scalar-relativistic r²SCAN run on Mo–Au pair (neutral atoms, isolated), lowest potential curve found, separated-atom asymptote set to zero (remark: not checked against measurements) finished: interaction energy (0.8 Å apart) = 704.0 eV, interaction energy (0.9 Å apart) = 422.0 eV, interaction energy (1 Å apart) = 258.5 eV, interaction energy (1.1 Å apart) = 161.3 eV, interaction energy (1.2 Å apart) = 102.2 eV, interaction energy (1.3 Å apart) = 65.41 eV
DFT-HSE06 run on alpha-quartz SiO2 [No. 154], defect pair of B substituting for Si and an interstitial Cu atom, charge -1, spin 1/2, about C2 symmetry, nucleus: Cu with 2 O at 2.07 Å and 1 Si at 2.34 Å, part of the defect and with the most spin (remark: this charge is never the stable one) finished: net spin on the atom (in its Voronoi cell) = 0.329 electrons, net s spin on the atom (in its PAW sphere) = 0.120 electrons, net p spin on the atom (in its PAW sphere) = 0.030 electrons, net d spin on the atom (in its PAW sphere) = -0.058 electrons
r²SCAN+rVV10 run on atomic H adsorbed on bare AlN(10-10), coverage 1.08 per nm² (remark: not checked against measurements) finished: adsorption energy (negative if bound) = -2.60 eV, adsorption energy (against half a free H2 molecule) = -0.27 eV
transition-state theory on PBE0-D3(BJ) with Lindemann falloff run on the gas-phase reaction Al(CH3CH(CH2)CH3)2Cp → AlH(CH3CH(CH2)CH3)Cp + CH3C(CH2)CH3 (remark: the same calculation in ωB97M-V missed its lab check on main-group rates) finished: log10 of the rate constant in s⁻¹ (300 °C, in 100 Pa of N2) = 1.3
PBEsol (partly with r²SCAN force constants) + T-matrix and Boltzmann transport run on alpha-Al2O3, Mn substituting for Al, q = -1, S = 5/2, without phonon–carrier scattering, n_def = 1×10²⁰ cm⁻³ (remark: the same calculation in r2SCAN missed its lab check on dopants that give free carriers; the defect's scattering is probably a little low; leaves out scattering by the defect's spin or reorientation) finished: mean phonon-defect scattering rate (2 THz) = 0.38 ns⁻¹, mean phonon-defect scattering rate (3 THz) = 2.9 ns⁻¹, mean phonon-defect scattering rate (4 THz) = 25 ns⁻¹, mean phonon-defect scattering rate (6 THz) = 150 ns⁻¹, mean phonon-defect scattering rate (8 THz) = 94 ns⁻¹, mean phonon-defect scattering rate (12 THz) = 120 ns⁻¹
LAK on r²SCAN geometries run on low-density a-InGaZnO4 model with ρ = 5.24 g·cm⁻³, O atom (bonded to 2 In and 2 Zn at 1.93 to 2.16 Å), quenched sample no. 2, free of defects (remark: such values missed their lab check; a learned potential made the glass) finished: quadrupole coupling C_Q of ¹⁷O = 2.08 MHz
PBEsol ΔSCF on r²SCAN+rVV10 geometries run on clean Ru(0001), Al atom (bonded to 3 C, and to 3 Ru of the surface) of intact adsorbed AlEt3, adsorption density 0.99 nm⁻² (remark: not checked against measurements; partly dissociated, with a bond stretched by over 18%) finished: core-level Al 2p3/2 binding-energy shift (relative to Al bonded to 3 C in gaseous AlEt3, after adding the adsorbate-free surface's work function) = -1.04 eV
r²SCAN on HSE06 geometries run on bixbyite In2O3, Ni substituting for In, charge 0, spin 1/2, on the In site with 6 O at a mean 2.18 Å, about Ci symmetry, nucleus: Ni with 6 O at 1.96 to 2.18 Å, part of the defect and with the most spin (remark: transition-metal guests' couplings missed their lab check; the orbital term is left out, and may be large) finished: axial ⁶¹Ni hyperfine coupling b (A∥ = a + 2b) = -60.8 MHz
ωB97M-V//ωB97X-D3(BJ) run on gaseous Rh(CO)(CNMe)⁺, singlet, cation of: carbonyl(methyl isocyanide)rhodium (remark: a ground state's spin is unsure) finished: electronic energy of the triplet relative to the singlet = -0.06 eV
ωB97M-V//ωB97X-D3(BJ) run on gas-phase reaction SiCl3(CH2CH2CH3) + Si(OCH3)(OSiH3)3 → SiCl2(OCH3)(CH2CH2CH3) + SiCl(OSiH3)3, second reactant: a molecular model of a methoxy group; surface modeled: silica (remark: not checked against measurements) finished: reaction enthalpy at 298 K = -5.9 kJ/mol, Gibbs energy of reaction at 100 °C and 1 bar = -6.7 kJ/mol, Gibbs energy of reaction at 200 °C and 1 bar = -6.8 kJ/mol, Gibbs energy of reaction at 300 °C and 1 bar = -6.8 kJ/mol, Gibbs energy of reaction at 400 °C and 1 bar = -6.8 kJ/mol
DFT-r2SCAN run on amorphous In-Ga-Zn oxide (In:Ga:Zn = 10:1:1), O atom (neighbours Ga at 1.92 Å (which has 5 O), In at 2.15 Å (4 O), In at 2.16 Å (6 O), In at 2.31 Å (6 O); 2.29 Å from the defect) at an O vacancy holding one H (charge +1; as H on metal; the missing O was bonded to 3 In; nearest metals In at 1.9 Å, In at 2.2 Å, In at 2.8 Å, In at 3.3 Å and In at 3.6 Å) (remark: not checked against measurements; a learned potential made the glass; without the cell's charged background, about 0.2 eV higher per unit of positive charge; with the core hole its sign may differ) finished: initial-state O 1s binding-energy shift (relative to its element's mean in the defect-free film) = 0.32 eV, initial-state O 1s binding-energy shift (relative to the same atom without the defect) = 0.48 eV
DFT-HSE06 run on zinc-blende BP [No. 216], Ga substituting for B, neutral charge state finished: on-site force constant of Ga (in any direction) = 20.4 eV/Å²
r²SCAN with semicore states run on amorphous gallium zinc oxide with an atomic Ga:Zn ratio of 1:1, O atom (bonded to 2 Ga and 1 Zn at 1.83 to 1.98 Å) (the lower in coupling of 2 such), quenched sample no. 1, free of defects (remark: such values missed their lab check; a learned potential made the glass) finished: quadrupole coupling C_Q of ¹⁷O = 4.58 MHz
rev-vdW-DF2//r²SCAN+rVV10 run on slab of Ge(111) whose top-layer atoms are each capped with one H, etch step (*Ge)2GeF2 + HF(g) + NH3(g) → (*Ge)GeF3 + *GeH + NH3(g) (HF breaking the Ge-Ge back bond, with NH3 as the proton's relay; once the site has reacted with 1 HF), lateral cell size: 1.25 nm² (remark: r2SCAN+rVV10 missed its lab check on barriers) finished: activation barrier (from the adsorbed state) = 1.48 eV, transition-state energy (relative to the separated reactants) = 0.40 eV, reverse barrier (from the adsorbed products) = 0.66 eV
DFT-HSE06 run on monoclinic HfO2, interstitial Fe atom, charge 0, spin 1, about C1 symmetry, nucleus: Fe with 3 O at 1.96 to 2.04 Å and 4 Hf at 2.55 to 2.75 Å, part of the defect and with the most spin (remark: transition-metal guests' couplings missed their lab check; the orbital term is left out, and may be large) finished: isotropic ⁵⁷Fe hyperfine coupling a = -41.8 MHz, axial ⁵⁷Fe hyperfine coupling b (A∥ = a + 2b) = -6.79 MHz
r²SCAN + SOC run on Nb2AlC MAX phase [No. 194] (remark: not checked against measurements) finished: electron-phonon coupling constant λ = 0.354, transport electron-phonon coupling constant λ_tr (along a) = 0.374, transport electron-phonon coupling constant λ_tr (along c) = 0.347, logarithmic average phonon energy ω_log = 26.6 meV
ωB97M-V//ωB97X-D3(BJ) run on gaseous WFCl3⁺, cation of: trichlorofluorotungsten finished: ground-state spin multiplicity = 2
r²SCAN + T-matrix and Boltzmann transport run on β-Si3N4 [No. 176], Pt substituting for Si, charge state -4, off-center Pt, free-carrier scattering neglected, defect concentration 1×10²⁰ cm⁻³, directionally averaged (remark: this method missed its lab check on dopants that give free carriers; this method makes the pure crystal's conductivity far too high) finished: lattice thermal conductivity at 300 K (with only the defect's mass change) = 66.5 W/(m K)
a collision-limit estimate on ωB97M(2)//PBE0-D3(BJ) run on gas-phase reaction Zn(allyl)Me → ZnMe + allyl (remark: not checked against measurements) finished: log10 of an upper bound on the high-pressure rate constant in s⁻¹ (200 °C) = -9.9, log10 of an upper bound on the high-pressure rate constant in s⁻¹ (300 °C) = -5.1, log10 of an upper bound on the high-pressure rate constant in s⁻¹ (400 °C) = -1.8
LAK + Boltzmann transport with a constant mean free path run on Sc3RhC4 [No. 12], DFT-r2SCAN optimised structure, c0 < a0 < b0 (remark: the same calculation in r2SCAN missed its lab check; so anisotropic that a polycrystal's value can lie far from the mean) finished: ordinary weak-field Hall coefficient at 295 K (negative if electron-like) (averaged over directions) = 11.5 ×10⁻¹⁰ m³/C
transition-state theory on r²SCAN+rVV10 run on clean (10-10) surface of GaN, reaction C3H8(g) → CH(CH3)2* + H* (dissociative adsorption; CH(CH3)2 goes to the Ga atom and H to the N atom) at two bonded surface atoms (bare Ga and bare N), 1.32 nm² simulation cell (remark: this method missed its lab check on barriers) finished: log10 of the rate of crossing the barrier in s⁻¹ (from the gas at 1 Torr, per free site, 700 °C) = -1.2, log10 of the rate of crossing the barrier in s⁻¹ (from the gas at 1 Torr, per free site, 900 °C) = -0.6, log10 of the rate of crossing the barrier in s⁻¹ (from the gas at 1 Torr, per free site, 1100 °C) = -0.1, log10 of the rate constant of crossing the barrier in s⁻¹ (from the adsorbed state, 700 °C) = 7.2, log10 of the rate constant of crossing the barrier in s⁻¹ (from the adsorbed state, 900 °C) = 8.2, log10 of the rate constant of crossing the barrier in s⁻¹ (from the adsorbed state, 1100 °C) = 8.9
ωB97M-V//r²SCAN+rVV10 run on model native oxide of W: a-WO3, 4.1 OH nm⁻², RuO4 adsorbed, 1.46 nm² periodic slab model (remark: not checked against measurements; one patch of a glass that a learned potential made) finished: molecular adsorption energy (negative if bound) = -0.65 eV
DFT-HSE06 run on Ge_db + F (site back-bonded to three Ge) near the interface of a HfO2 film on a Ge(001) substrate, d = 0.6 Å into Ge, interface 2: lower Ge(001)/HfO2 (remark: one site in one model; the site was built around H, so may be tight; a lower structure may be missing; the passivant also bonds to other atoms; not checked against measurements) finished: passivation reaction energy (negative if exothermic) exchanging atoms with F2 molecules (Fermi level at mid-gap of Ge) = -3.69 eV, passivation reaction energy (negative if exothermic) from HF, releasing 1/2 H2 (Fermi level at mid-gap of Ge) = -0.79 eV
harmonic transition-state theory on optB88-vdW//rev-vdW-DF2 run on dissociation of adsorbed CH3CHCH2 into CH3CHCH* and H* on Si-terminated t-MoSi2(112) (tetragonal) (remark: the same calculation in rev-vdW-DF2 missed its lab check on barriers; the surface itself rearranges) finished: log10 of the forward rate constant in s⁻¹ (200 °C) = 1.1, log10 of the forward rate constant in s⁻¹ (300 °C) = 3.2, log10 of the forward rate constant in s⁻¹ (400 °C) = 4.6, log10 of the backward rate constant in s⁻¹ (300 °C, per site at unit coverages) = 0.9, log10 of the reaction probability per collision from the gas (300 °C) = -4.2
r²SCAN+rVV10 run on Si27C18O45H54 model of porous organosilicate glass (SiCOH) with two methyls for every three silicon atoms, one H2O molecule, most stable location in one simulation box, center-to-nearest-atom distance in undisturbed glass: 2.37 Å, shortest contact: H···O 2.02 Å (remark: not checked against measurements; the glass is a bond-switching model) finished: solution energy (from the free gas, negative if bound) = -0.48 eV, zero-point correction to the solution energy = 0.08 eV
DFT-r2SCAN run on non-crystalline In–Ga–Zn oxide with [In]:[Ga]:[Zn] = 4:2:3, Ga atom (bonded to 5 O; 3.78 Å from the defect) at an O vacancy holding one H (charge -1; as H on metal; the missing O was bonded to 2 In and 1 Ga; nearest metals In at 1.9 Å, In at 2.1 Å, Ga at 2.9 Å, In at 3.1 Å and Ga at 3.2 Å) (remark: not checked against measurements; a learned potential made the glass; it may ionize in a larger cell; metals trap two of the electrons, and in HSE06 such forms are almost never as stable as charge +1; includes a lasting rearrangement of the glass; without the cell's charged background, about 0.2 eV higher per unit of positive charge; with the core hole its sign may differ) finished: initial-state Ga 1s binding-energy shift (relative to its element's mean in the defect-free film) = -0.12 eV, initial-state Ga 1s binding-energy shift (relative to the same atom without the defect) = 0.15 eV
DFT-HSE06 run on In3AlAs4 [No. 215], Sb substituting for Al, atomically ordered alloy, each species in equilibrium with its pure elemental phase (remark: not checked against measurements) finished: formation energy with Fermi level in mid gap = 2.14 eV, most stable charge with Fermi level in mid gap = 2 e, formation energy with Fermi level at valence band top (charge +2) = 1.10 eV, formation energy with Fermi level at valence band top (charge +1) = 1.81 eV
PBE0-D3(BJ)//ωB97X-D3(BJ) run on gas-phase DEA channel SeH(SH) + e⁻ → SeH + SH⁻ (remark: not checked against measurements) finished: thermochemical threshold energy at 0 K = 0.21 eV
r²SCAN with HSE06 band edges + a hydrogenic model with r²SCAN's band mass run on w-InN, interstitial Ta atom (remark: an unsure finite-size correction; a lower state may be missing; spin-orbit coupling matters here, and is left out; less sure for a partly filled d or f shell; this method missed its lab check) finished: transition level above valence band (+5/+4) = 0.55 eV, transition level below conduction band (+5/+4) = 0.13 eV, transition level above valence band (+4/+3) = 0.59 eV, transition level below conduction band (+4/+3) = 0.09 eV, transition level above valence band (+3/+2) = 0.63 eV, transition level below conduction band (+3/+2) = 0.05 eV
DD-PBE0 on r²SCAN+rVV10 geometries run on rutile TiO2 with 2 Y_Ti and 1 V_O per 8-f.u. cell, lowest-energy configuration found, (101) film coherently strained to RuO2, space group P1 (remark: not checked against measurements; the rutile cell is partly reconstructed) finished: calculated band gap = 4.22 eV
TASK on r²SCAN geometries run on β-Ga2O3 (C2/m) with Ta on 4.17% of the Ga sites (1.6×10²¹ cm⁻³), periodic array of neutral dopants, site beside 6 O, at the undoped r2SCAN lattice, no spin-orbit coupling (remark: not checked against measurements; dopant states pin the Fermi level, so the carrier count is an estimate) finished: mean energy of the second-lowest majority-spin Ta d level in the conduction band (above the valence band edge) = 5.56 eV, bottom of the second-lowest majority-spin Ta d level in the conduction band (above the valence band edge) = 5.46 eV, top of the second-lowest majority-spin Ta d level in the conduction band (above the valence band edge) = 5.71 eV, filling of the second-lowest majority-spin Ta d level in the conduction band = 0.0 %, share on Ta of the second-lowest majority-spin Ta d level in the conduction band = 75 %
transition-state theory on HSE06-D3(BJ)//r²SCAN+rVV10 run on clean Ge(001)-2×1, reaction N (adatom) + Ge (top layer) → N (top layer) + Ge (adatom) (an adatom's exchange into the top layer), 2.56 nm² cell (remark: not checked against measurements) finished: log10 of the rate constant of crossing the barrier in s⁻¹ (from an intermediate, 300 °C) = 8.4, log10 of the rate constant of crossing the barrier in s⁻¹ (from an intermediate, 400 °C) = 9.0, log10 of the rate constant of crossing the barrier in s⁻¹ (from an intermediate, 500 °C) = 9.5